evGW@r²SCAN gives SnCl2F (space group I4/mmm) (on the lattice of PbCl2F) a theoretical direct band gap of 5.456 eV.